formula, system, functional, density of states within about 0.2 eV of the Fermi level [states/eV per atom]
bcc lithium, "(1 1 0) surface, t_film = 9.7 Å", r2SCAN, 0.470